Computed values

DD-RSH-CAM gives the Mo_Ga defect in beta-gallium oxide (4i lattice site, nearest-neighbour shell of 4 O atoms, mean separation 1.85 Å) a minimum Mo–O interatomic distance in charge state +3 of 1.72 angstrom, an off-center displacement of Mo (charge state +3) of 0.03 angstrom, a minimum Mo–O interatomic distance in charge state +2 of 1.78 angstrom, an off-center displacement of Mo (charge state +2) of 0.13 angstrom, a minimum Mo–O interatomic distance in charge state +1 of 1.85 angstrom and an off-center displacement of Mo (charge state +1) of 0.15 angstrom. HSE06 gives Mo on Nb's site in ferroelectric LiNbO3 (space group R3c) a minimum Mo–O interatomic distance in charge state +1 of 1.77 angstrom, an off-center displacement of Mo (charge state +1) of 0.01 angstrom, a minimum Mo–O interatomic distance in charge state 0 of 1.77 angstrom, an off-center displacement of Mo (charge state 0) of 0.06 angstrom, a minimum Mo–O interatomic distance in charge state -1 of 1.91 angstrom and an off-center displacement of Mo (charge state -1) of 0.11 angstrom.